{"compound": "unsupported 6-cation-layer HfO2 (-111) slab cleaved from the monoclinic P21/c phase", "system": "bare, doped with 1 Al for Hf and 1 F for O per 44 Å² cell, dopants in the middle layers", "method": "PBEsol on r²SCAN+rVV10 geometries", "remark": "not checked against measurements", "solution energy (taking up corundum and HF and giving off monoclinic HfO2 and H2O) [eV per Al]": 0.534, "magnitude of the doping-induced change in the vacuum-level step [eV]": 0.06}
{"compound": "gaseous AlH3(NCMe)", "system": "name: (acetonitrile)trihydridoaluminium", "method": "binary-encounter-Bethe (BEB) theory on Hartree-Fock orbitals with an ωB97M-V threshold", "remark": "not checked against measurements", "total EI cross section (70 eV) [Å²]": 10.5, "total EI cross section (100 eV) [Å²]": 9.94, "total EI cross section (200 eV) [Å²]": 7.60, "total EI cross section (500 eV) [Å²]": 4.35, "total EI cross section (1000 eV) [Å²]": 2.61}
{"compound": "H at an interstitial site in amorphous In-Ga-Zn oxide (In:Ga:Zn = 1:3:6 at. ratio)", "system": "6-site average, hydroxyl O surrounded by 1 Ga and 1 Zn", "method": "HSE06", "remark": "a learned potential made the glass; not checked against measurements", "lowest barrier for a single proton hop to another O in the +1 charge state [eV]": 0.83}
{"compound": "Σ25 (710)/[001] symmetric tilt boundary in fcc copper", "method": "RPBE", "remark": "not checked against measurements; a lower structure may exist; may depend on the cell's size", "work of separation [J/m²]": 1.99}
{"compound": "amorphous Ga2O3", "system": "O atom (bonded to 2 Ga; 1.63 Å from the defect) at interstitial H (charge +1; as a hydroxyl; nearest metals Ga at 2.4 Å, Ga at 2.4 Å, Ga at 2.7 Å, Ga at 2.7 Å and Ga at 2.7 Å)", "method": "r2SCAN", "remark": "such values missed their lab check; a learned potential made the glass", "¹⁷O quadrupolar coupling constant C_Q [MHz]": -5.33, "electric field gradient asymmetry parameter": 0.61}
{"compound": "outward diffusion of C at the Rh(100) surface", "system": "1.7 C atoms/nm², from its most stable site 2.15 to 4.3 Å deep to that up to 2.15 Å deep", "method": "RPBE + harmonic transition-state theory on rescaled rev-vdW-DF2 geometries and vibrations", "log₁₀ k (T = 200 °C, k in s⁻¹)": -4.4, "log₁₀ k (T = 300 °C, k in s⁻¹)": -1.3, "log₁₀ k (T = 400 °C, k in s⁻¹)": 0.8}
{"compound": "CH3CH(CH3)NH adsorbate on the Al/Ni-terminated NiAl(110) facet", "method": "optB88-vdW//rev-vdW-DF2", "remark": "the same calculation in rev-vdW-DF2 missed its lab check", "formation energy referenced to gas-phase CH4, NH3 and H2 [eV]": 1.29}
{"compound": "single Au atom adsorbed on Ni(111)", "method": "RPBE", "nearest-neighbour distance to Ni at the preferred adsorption site [Å]": 2.57, "height h at the preferred adsorption site, above the top atom of the clean surface [Å]": 2.11, "Bader charge at the lowest-energy site [e]": -0.27, "abs(μ_spin) on the adatom (Hirshfeld, lowest site) [Bohr magnetons]": 0.06, "energy in the hcp hollow less that in the fcc hollow [eV]": 0.027}
{"compound": "a-SiO_x with x = 1.75 (simulation cell: Si40O70)", "system": "one Ar atom, diffusion bottleneck of a single cell, in an Si7O6 ring, centered 2.44 Å from the closest atom of the guest-free glass, closest contact d(Ar–O) = 2.71 Å", "method": "rev-vdW-DF2 on r²SCAN+rVV10 geometries", "remark": "not checked against measurements; the glass is a bond-switching model", "percolation barrier for permeation through the glass, measured from the free gas [eV]": 0.71, "overall diffusion barrier along the optimal minimum-energy path (MEP) through the glass, referenced to the lowest-energy site [eV]": 0.94}
{"compound": "amorphous InGaZnO4", "system": "Ga atom (neighbours O at 1.88, 1.91 and 1.96 Å; H at 1.67 and 1.77 Å; nearest metal Zn at 3.04 Å; 1.67 Å from the defect) at an O vacancy holding two H (charge 0; as two H on metals; the missing O was bonded to 3 In and 1 Ga; nearest metals Ga at 1.7 Å, In at 2.1 Å, In at 2.3 Å, In at 2.6 Å and Zn at 3.4 Å)", "method": "HSE06 on r²SCAN geometries", "remark": "such values missed their lab check; a learned potential made the glass", "⁷¹Ga C_Q [MHz]": 20.1, "electric field gradient asymmetry parameter": 0.41}
{"compound": "monoclinic ZrO2", "space_group": "P21/c", "system": "Cl on O's site next to a vacancy of O, charge -2, spin 1/2, on the O site with 4 Zr at a mean 2.21 Å and the O site with 3 Zr at a mean 2.09 Å, about C1 symmetry, nucleus: Zr with 6 O at 2.08 to 2.28 Å, 3.28 Å from the atom with the most spin", "method": "HSE06", "Voronoi spin population of the atom [electrons]": 0.086, "local s-channel spin population (PAW-sphere projection) [electrons]": 0.007, "p-projected spin magnetization within the atom's PAW sphere [electrons]": 0.001, "d-projected spin magnetization within the atom's PAW sphere [electrons]": 0.047, "f-projected spin magnetization within the atom's PAW sphere [electrons]": 0.001}
{"compound": "amorphous ternary oxide containing indium and zinc in a mole ratio of 1 to 5", "system": "O atom (bonded to 4 Zn at 1.92 to 2.06 Å) (the lower in coupling of 2 such), no defects, quench #1", "method": "r²SCAN with semicore states", "remark": "such values missed their lab check; a learned potential made the glass", "¹⁷O quadrupolar coupling constant C_Q [MHz]": -1.98}
{"compound": "(100)-oriented HfF4 surface", "system": "reaction Hf* + 4 F* + 2 C2H6(g) → Hf vacancy + HfF2(C2H5)2(g) + 2 HF(g) at a top Hf atom (originally bonded to 6 F), 1.52 nm² surface cell", "method": "ωB97M-V//r²SCAN+rVV10", "remark": "r2SCAN+rVV10 missed its lab check on which materials etch", "ΔE_rxn per atom removed (overall reaction) [eV]": 8.43}
{"compound": "β-MgPd3", "space_group": "Pm-3m", "system": "(110) surface orientation, [001] transport direction, no grain boundaries, purely diffuse surface scattering", "method": "r²SCAN + a Boltzmann size-effect model", "remark": "not checked against measurements; its bulk resistivity comes from a calculation that missed its lab check", "resistivity at 295 K for a film thickness of 5 nm [micro-ohm cm]": 18.7, "resistivity at 295 K for a film thickness of 10 nm [micro-ohm cm]": 13.8, "resistivity at 295 K for a film thickness of 20 nm [micro-ohm cm]": 11.0}
{"compound": "gas-phase reaction BHF2 → BF + HF", "method": "transition-state theory on ωB97M-V//PBE0-D3(BJ) with Lindemann falloff", "remark": "this method missed its lab check on main-group rates", "log10 of the rate constant in s⁻¹ at 300 °C in 100 Pa of N2": -26.1}
{"compound": "layered hexagonal (held flat) AlN with Y on 8.33% of the cation sites, with the dopants filling whole columns along c", "system": "stress-free, Al44Y4N48 cell", "method": "r²SCAN+rVV10", "Al effective coordination number": 4.3, "average first-shell bond length of Al [Å]": 1.950, "Y effective coordination number": 5.0, "average first-shell bond length of Y [Å]": 2.176, "N effective coordination number": 4.3, "average first-shell bond length of N [Å]": 1.961}
{"compound": "solid Cu2(iPr-amd)2", "system": "molecular crystal, space group C2/c, Z = 4 in the primitive cell", "method": "rev-vdW-DF2", "crystal density [g/cc]": 1.414, "unit-cell length along the unique axis [Å]": 11.080, "Γ-point frequency of the lowest optical branch [1/cm]": 21}
{"compound": "an extra Cu atom in amorphous SiO2", "system": "charge -1, Fermi level at mid-gap, mean over cells' lowest sites", "method": "PBEsol on r²SCAN geometries", "remark": "not checked against measurements; a learned potential made the glass", "solution energy relative to bulk Cu [eV]": 4.23, "solution energy relative to an isolated Cu atom [eV]": 0.16}
{"compound": "gaseous MoCp2Cl2⁻", "system": "doublet, in loosely held pieces, anion of: dichlorobis(cyclopentadienyl)molybdenum", "method": "ωB97X-D3(BJ)", "Hirshfeld atomic charge of Mo [e]": 0.48, "least positive chlorine partial atomic charge (Hirshfeld) [e]": -0.72, "highest Hirshfeld charge on any Cl atom [e]": -0.34, "Mo Hirshfeld spin population": 0.75, "lowest Hirshfeld spin population among the chlorine atoms": 0.00, "highest Hirshfeld atomic spin density on any Cl atom": 0.08}
{"compound": "HfSiO4/Si(001) stack", "system": "Hf atom (bonded to 6 O at 1.97 to 2.68 Å; 3.1 Å into the amorphous HfSiO4 from the interface) in a stack", "method": "HSE06 ΔSCF", "remark": "atoms' shifts narrowly missed their lab check; one small model of the interface; the frozen core made Hf's shifts 21% too large in test molecules", "Hf 4f CLS vs. mean BE inside a-HfSiO4 [eV]": -0.51}
{"compound": "Si-O bond-breaking reaction between the SiON model cluster Si(NH2)2(OH)-OSiH3 and water in aqueous solution", "system": "3 additional explicit water molecules, pure water, associative mechanism", "method": "ωB97M-V/C-PCM//B3LYP-D4", "remark": "this method missed its lab check; the change with temperature is unreliable; probably overstates the barrier, as another protonated group would leave first", "log10(k_Eyring/s⁻¹) per bond at 80 °C in pure water": 0.8, "log10(k_Eyring/s⁻¹) per bond at 160 °C in pure water": 1.4}
{"compound": "Ru", "space_group": "P63/mmc", "system": "Pt at an Ru lattice site, (0001)⟨11-20⟩ edge dislocation,, b = 1/3⟨11-20⟩, line direction ⟨1-100⟩, slip plane (0001), one defect per 9.3 Å of dislocation line", "method": "PBEsol", "Pt nearest-neighbour distance at the dislocation core [Å]": 2.58, "Löwdin Q(Pt), core site [e]": 0.25, "distance from the dislocation core center to the most stable site [Å]": 1.8, "Voronoi excess volume of its most favourable core site before segregation [%]": 8.9}
{"compound": "fcc Ir symmetric tilt Σ5 (210)/[001] GB with Co solute", "system": "most favorable segregation site, 1 solute per 0.83 nm²", "method": "r2SCAN", "shortest Co–Ir interatomic distance involving the solute [Å]": 2.37, "Bader charge of the Co solute [e]": 0.57, "Hirshfeld-partitioned magnetic moment of solute Co [Bohr magnetons]": 1.99, "V_Vor(Co solute) [Å³]": 14.5}
{"compound": "amorphous 5:1:3 indium-gallium-zinc oxide", "system": "O atom (neighbours Zn at 2.08 Å (which has 4 O), In at 2.17 Å (4 O), In at 2.22 Å (5 O), In at 2.35 Å (5 O); 2.0 Å from the defect) at an O vacancy (charge +1; the missing O was bonded to 4 In; nearest metals In at 1.9 Å, In at 2.1 Å, In at 2.1 Å, In at 2.5 Å and Zn at 3.2 Å)", "method": "r2SCAN", "remark": "not checked against measurements; a learned potential made the glass; the structure isn't a minimum in HSE06; it may ionize in a larger cell; this form is never the stable one in HSE06", "isotropic hyperfine interaction constant of the ¹⁷O nucleus [MHz]": -75.0, "smallest-magnitude ¹⁷O A-tensor principal component [MHz]": -66.0, "¹⁷O hyperfine principal value (intermediate in magnitude) [MHz]": -66.0, "¹⁷O hyperfine coupling Azz (largest-magnitude principal value) [MHz]": -95.0}
{"compound": "gas-phase dissociative ionization e⁻ + SnF4(NHMe2) → SnF4 + HNMe2⁺ + 2 e⁻", "method": "B2GP-PLYP-D3(BJ)//ωB97X-D3(BJ)", "remark": "not checked against measurements", "thermochemical threshold at 0 K [eV]": 9.66}
{"compound": "amorphous In-Zn oxide (In:Zn = 1:3)", "system": "Zn atom (bonded to 4 O; 3.25 Å from the defect) at an O vacancy holding two H (charge 0; as two H on metals; the missing O was bonded to 1 In and 3 Zn; nearest metals Zn at 2.1 Å, Zn at 2.1 Å, Zn at 2.3 Å, In at 2.3 Å and Zn at 3.2 Å)", "method": "r2SCAN", "remark": "such values missed their lab check; a learned potential made the glass", "⁶⁷Zn C_Q [MHz]": 17.1, "electric field gradient asymmetry parameter": 0.54}
{"compound": "adsorbate-free Mo(110)", "system": "Mo atom (in C5MoO5; bonded to 5 C, and to 2 Mo of the surface) of the adsorbed product of the step Mo(CO)6 → Mo(CO)5* + CO*, adsorbate coverage of 0.89 per nm²", "method": "PBEsol ΔSCF on r²SCAN+rVV10 geometries", "remark": "its lab check passed, but had no case like this; the product may have lower forms; less sure for a transition metal in a compound", "Mo 3d5/2 binding energy (referenced to the Fermi level, calibrated to one measured line) [eV]": 227.76, "XPS chemical shift of Mo 3d5/2 from the substrate component [eV]": -0.14}
{"compound": "LaSn2", "space_group": "Cmmm", "system": "crystal structure from r2SCAN, cell edges a, c, b in order of increasing length", "method": "r²SCAN with spin–orbit coupling + Boltzmann transport with a constant mean free path", "remark": "the same calculation in r2SCAN missed its lab check", "low-field Hall coefficient R0 for H ∥ a at T = 295 K [×10⁻¹⁰ m³/C]": 9.87, "ordinary Hall coefficient R0 at 295 K in a weak field parallel to b (negative for electron-like carriers) [×10⁻¹⁰ m³/C]": -4.15, "low-field ordinary Hall coefficient RH at 295 K for B ∥ c [×10⁻¹⁰ m³/C]": 4.50, "ordinary ⟨RH⟩ (295 K, B → 0, orientation average) [×10⁻¹⁰ m³/C]": 3.40}
{"compound": "Ba3Pt4Al4", "space_group": "Cmcm", "system": "r2SCAN-relaxed structure, b < a < c", "method": "HSE06 + Boltzmann transport with a constant mean free path", "remark": "not checked against measurements", "transverse ordinary magnetoresistance Δρ/ρ0 (three-axis mean, B × mean free path = 100 T·nm) [%]": 4.2, "transverse ordinary magnetoresistance Δρ/ρ0 (three-axis mean, B × mean free path = 1000 T·nm) [%]": 78, "ordinary (orbital) longitudinal magnetoresistance averaged over three axes at a field–mean-free-path product of 100 T nm [%]": 1.8, "ordinary (orbital) longitudinal magnetoresistance averaged over three axes at a field–mean-free-path product of 1000 T nm [%]": 26}
{"compound": "W", "space_group": "Im-3m", "method": "r2SCAN", "remark": "not checked against measurements", "bulk Sharvin conductance per unit area in the [1-21] direction at 300 K [×10¹⁵ S/m²]": 0.827}
{"compound": "surface decomposition of SiH2Cl2* to SiHCl2* + H* on the Si termination of NbSi2(10-12)", "method": "rev-vdW-DF2", "remark": "this method missed its lab check", "activation energy (Ea) relative to the adsorbed reactant state [eV]": 0.02, "transition-state energy referenced to the vapour-phase reactant [eV]": -0.92}
{"compound": "the gas-phase dissociation ClO⁻ → O + Cl⁻", "method": "ωB97M-V//ωB97X-D3(BJ)", "remark": "not checked against measurements", "dissociation energy D_0 [eV]": 1.39}